Calculated properties

Crystal & Space group & Case & Theory & Remark & Result \\
\hline
cubic AgIr₄Zr & #216 & - & LDA & - & density of states within about 0.2 eV of the Fermi level 1.087 states/eV per atom \\
InAl2NAs2 & Imm2 & - & PBE & doubtful & density of states within about 0.2 eV of the Fermi level 0.047 states/eV per atom \\
CuPt-ordered GaInSb₂ & - & - & PBEsol & - & density of states within about 0.2 eV of the Fermi level 0.027 states/eV per atom \\
tetragonal Fe₇Ni & #123 & +3% [110]/[001] shear strain & PBE & - & density of states within about 0.2 eV of the Fermi level 1.083 states/eV per atom; spin polarisation near the Fermi level -18.09 %; largest spin moment on one atom 2.683 μB; energy relative to the unstrained cell 2.627 meV/atom; shear stress 2.525 GPa \\
IrCoNiSi6 & I4mm & +3% biaxial strain in the (001) plane, other dimensions held & r2SCAN & - & density of states within about 0.2 eV of the Fermi level 0.285 states/eV per atom \\
δ-NW & - & (0001) in-plane biaxial strain of +2% & r2SCAN & doubtful: the k-mesh, or the interpolation on it, may be too coarse & density of states within about 0.2 eV of the Fermi level 0.494 states/eV per atom \\
tetragonal N₂NbTi & #123 & - & rVV10 & - & density of states within about 0.2 eV of the Fermi level 0.500 states/eV per atom; mean Fermi velocity 7.370 10⁵ m/s \\
cubic CNb & - & (111) in-plane biaxial strain of -3% & PBE & - & density of states within about 0.2 eV of the Fermi level 0.360 states/eV per atom; mean Fermi velocity 8.116 10⁵ m/s; energy relative to the unstrained cell 38.48 meV/atom; mean in-plane stress, positive in tension -19.09 GPa \\
monoclinic Cl₂N₂NbW & #8 & (100) in-plane biaxial strain of +1.2% & vdW-DF-C09 & - & density of states within about 0.2 eV of the Fermi level 0.291 states/eV per atom; energy relative to the unstrained cell 5.019 meV/atom; mean in-plane stress, positive in tension 4.444 GPa \\
hexagonal Co₃Ge₂Hf₃Si & #189 & lattice fixed to that of Ti₃Co₃Ge₂Si & r2SCAN & - & density of states within about 0.2 eV of the Fermi level 0.581 states/eV per atom \\
monoclinic B₈CrMn & #12 & - & LDA & - & density of states within about 0.2 eV of the Fermi level 0.195 states/eV per atom; spin polarisation near the Fermi level 32.19 %; largest spin moment on one atom 0.535 μB \\
orthorhombic Al₄CoCu₂Pt & #65 & - & r2SCAN & - & density of states within about 0.2 eV of the Fermi level 0.218 states/eV per atom; spin polarisation near the Fermi level 1.57 %; largest spin moment on one atom 1.114 μB \\
orthorhombic CuGeO₂ & #36 & (001) in-plane biaxial strain of -1% & PBE+D3 & - & density of states within about 0.2 eV of the Fermi level 0.318 states/eV per atom \\
L12 Ir₃Ta & #221 & under biaxial strain of +2.25% in the (001) plane, other dimensions fixed & vdW-DF-C09 & - & density of states within about 0.2 eV of the Fermi level 0.398 states/eV per atom; mean Fermi velocity 5.801 10⁵ m/s; energy relative to the unstrained cell 35.57 meV/atom; mean in-plane stress, positive in tension 16.17 GPa \\
tetragonal PdTi₂Zn & #123 & (001) in-plane biaxial strain of -3% & vdW-DF & - & density of states within about 0.2 eV of the Fermi level 1.171 states/eV per atom; mean Fermi velocity 2.272 10⁵ m/s; energy relative to the unstrained cell 6.211 meV/atom; mean in-plane stress, positive in tension -2.028 GPa \\
rhombohedral NiZr & #166 & at 7.5 gigapascals & MS2 & - & density of states within about 0.2 eV of the Fermi level 0.678 states/eV per atom; mean Fermi velocity 4.771 10⁵ m/s \\